Calculated properties

Within hybrid DFT (HSE06), GaMgYZn [F-43m, no. 216] is found to have a calculated energy gap of 0.00 eV.
Au3NbSe2Te2 [Cmm2] was studied in optB88-vdW, where its calculated energy gap equals 0.58 eV.
HfS3 [P21/m] (+2% uniaxial strain along [100]) was studied in DD-RSH-CAM, where its calculated energy gap equals 2.18 eV. When unstrained HfS3 (ZrSe3 type, P21/m) is measured, the optical gap is 2.8 eV (optical absorption).
Within hybrid DFT (HSE06), C6HfTa3V2 [P4mm, no. 99] is found to have a calculated energy gap of 0.00 eV.